Computed values

Within ωB97M-V/SMD//B3LYP-D4, the second transition state in the aqueous cleavage of the Zr-O bond of Zr(OH)3-OZr(OH)3 (a cluster model of ZrO2) by oxalic acid (3 further explicit waters, etchant at 1 mol/L, a path on which the metal first binds the new group; at this point: Zr-O forms) is found to have a Zr(central)–O(leaving) Wiberg index of 0.51, an IAO atomic charge at the Zr centre of 1.77 e, an IAO charge q(O) of the leaving atom of -0.81 e and a Zr-O WBO (bond being formed) of 0.06.